DFT results

r2SCAN run on Fd-3m Si_(1−x)Zn_x with x = 0.781% (3.9×10²⁰ substitutional Zn atoms per cm³), periodic array of neutral dopants, at the undoped r2SCAN lattice finished: mean linear strain ε_lin if the fixed-cell constraint were released = 0.017 %, relative change in lattice parameter per unit dopant concentration = 0.45 Å3
r2SCAN run on Cd-doped SiGe (F-43m, 6.25% of Ge sites substituted, 1.5×10²¹ cm⁻³), ordered alloy, periodic array of neutral dopants, at the undoped r2SCAN lattice (remark: not checked against measurements) finished: mean linear strain ε_lin if the fixed-cell constraint were released = 0.410 %, relative change in lattice parameter per unit dopant concentration = 2.80 Å3, theoretical lattice-strain contribution to the doping-induced band gap change = 0.019 eV
r2SCAN run on α-Ga2O3 (R-3c) with Cl on 1.04% of the O sites (6.5×10²⁰ cm⁻³), periodic array of neutral dopants, at the undoped r2SCAN lattice (remark: not checked against measurements) finished: mean linear strain ε_lin if the fixed-cell constraint were released = 0.388 %, stress-free strain along c = 0.416 %, relative change in lattice parameter perpendicular to c at zero stress = 0.374 %, relative change in lattice parameter per unit dopant concentration = 5.99 Å3, theoretical lattice-strain contribution to the doping-induced band gap change = -0.130 eV
r2SCAN+rVV10 run on HfS2 (P-3m1) with Re on 2.08% of the Hf sites (3.1×10²⁰ cm⁻³), bulk layered crystal, periodic array of neutral dopants, at the undoped r2SCAN+rVV10 lattice (remark: not checked against measurements) finished: mean linear strain ε_lin if the fixed-cell constraint were released = -0.100 %, stress-free strain along c = -0.013 %, relative change in lattice parameter perpendicular to c at zero stress = -0.143 %, relative change in lattice parameter per unit dopant concentration = -3.21 Å3, theoretical lattice-strain contribution to the doping-induced band gap change = -0.010 eV
r2SCAN run on anatase TiO2:H (I41/amd) with H_O on 0.781% of O sites, 4.6×10²⁰ cm⁻³, periodic array of neutral dopants, at the undoped r2SCAN lattice (remark: not checked against measurements) finished: mean linear strain ε_lin if the fixed-cell constraint were released = -0.008 %, stress-free strain along c = -0.155 %, relative change in lattice parameter perpendicular to c at zero stress = 0.066 %, relative change in lattice parameter per unit dopant concentration = -0.17 Å3, theoretical lattice-strain contribution to the doping-induced band gap change = -0.009 eV
r2SCAN run on Fd-3m silicon host with zinc impurities at 3.12% occupancy of the Si site (1.5×10²¹ cm⁻³), periodic array of neutral dopants, at the undoped r2SCAN lattice finished: mean linear strain ε_lin if the fixed-cell constraint were released = 0.073 %, relative change in lattice parameter per unit dopant concentration = 0.47 Å3
r2SCAN run on Pb-doped GaAs (F-43m, 6.25% of Ga sites substituted, 1.4×10²¹ cm⁻³), periodic array of neutral dopants, at the undoped r2SCAN lattice finished: mean linear strain ε_lin if the fixed-cell constraint were released = 0.980 %, relative change in lattice parameter per unit dopant concentration = 7.14 Å3
r2SCAN+rVV10 run on oxygen-doped 2H-MoSe2 (P63/mmc) at a doping level of 6.7×10²⁰ atoms/cm³ (2.08% Se-site substitution), bulk layered crystal, periodic array of neutral dopants, at the undoped r2SCAN+rVV10 lattice (remark: not checked against measurements) finished: mean linear strain ε_lin if the fixed-cell constraint were released = -0.196 %, stress-free strain along c = 0.182 %, relative change in lattice parameter perpendicular to c at zero stress = -0.385 %, relative change in lattice parameter per unit dopant concentration = -2.91 Å3, theoretical lattice-strain contribution to the doping-induced band gap change = 0.016 eV
r2SCAN run on AlAs (F-43m) with C on 6.25% of the As sites (1.4×10²¹ cm⁻³), periodic array of neutral dopants, at the undoped r2SCAN lattice (remark: not checked against measurements) finished: mean linear strain ε_lin if the fixed-cell constraint were released = -1.280 %, relative change in lattice parameter per unit dopant concentration = -9.37 Å3, theoretical lattice-strain contribution to the doping-induced band gap change = -0.058 eV
r2SCAN run on vanadium-doped P6₃mc ZnO with 1.39% substitution on the zinc sublattice (5.9×10²⁰ dopant atoms/cm³), periodic array of neutral dopants, at the undoped r2SCAN lattice (remark: not checked against measurements) finished: mean linear strain ε_lin if the fixed-cell constraint were released = 0.085 %, stress-free strain along c = 0.079 %, relative change in lattice parameter perpendicular to c at zero stress = 0.087 %, relative change in lattice parameter per unit dopant concentration = 1.44 Å3, theoretical lattice-strain contribution to the doping-induced band gap change = -0.004 eV
r2SCAN+rVV10 run on vanadium-doped 2H-WS2 (P63/mmc) at a doping level of 5.7×10²⁰ atoms/cm³ (3.12% W-site substitution), bulk layered crystal, periodic array of neutral dopants, at the undoped r2SCAN+rVV10 lattice (remark: not checked against measurements) finished: mean linear strain ε_lin if the fixed-cell constraint were released = -0.180 %, stress-free strain along c = -0.717 %, relative change in lattice parameter perpendicular to c at zero stress = 0.088 %, relative change in lattice parameter per unit dopant concentration = -3.14 Å3, theoretical lattice-strain contribution to the doping-induced band gap change = -0.038 eV
r2SCAN run on Si (Fd-3m) with V on 1.56% of the Si sites (7.7×10²⁰ cm⁻³), periodic array of neutral dopants, at the undoped r2SCAN lattice finished: mean linear strain ε_lin if the fixed-cell constraint were released = 0.167 %, relative change in lattice parameter per unit dopant concentration = 2.16 Å3